First-principles data

Task: estimate the revTPSS result for In substituting for Ga (site 3 of 3) in Ga5AlN5As in P3 (20% In).
Answer: E_onset (α = 10 μm⁻¹) 3.026 eV, R at 589 nm 24.73 %, n(589 nm) 2.963, k at 589 nm 0.198, n(193 nm) 2.326 and k at 193 nm 1.869

Q: What does PET-OMat-S (machine-learned potential) give for a neutral Nb vacancy defect in N3NbTa5 in R3 (36-atom cell, chemical potentials of the pure elements)?
A: The formation energy E_f is 1.71 eV.

Task: estimate the r²SCAN+rVV10 result for the (100) surface of Al4PAs2Sb in I-42m (14.4 Å film) (remark: doubtful: it includes the strain energy of another functional's geometry).
Answer: surface energy σ 1.30 J m-2

Q: What does DFT-r2SCAN give for a P-for-O substitution (site 2 of 2) in Bi2LaO6Sc in R3 (sublattice concentration 1/24) (remark: doubtful: two programs disagree under PBEsol)?
A: The energy of substitution is 5.23 eV.

Task: estimate the DFT-r2SCAN result for CaZnSi in P63/mmc (remark: doubtful: the average over energy may be far from the value at the Fermi level itself, and can even change the other way).
Answer: DOS near EF (about ±0.4 eV) 0.246 states/eV per atom

Task: estimate the PET-OMAD-S (machine-learned potential) result for Heusler AlHfPd2(110) (4.5 Å thick).
Answer: surface energy σ 1.46 J m-2

Q: What does OFR2 give for the (110) surface of MgZnSe2 in I-42d (4.1 Å film)?
A: The electron affinity (EA) is 3.18 eV.

Task: estimate the DFT-r2SCAN result for As3Mg2Sb in Cmc21.
Answer: ΔHf -0.35 eV atom⁻¹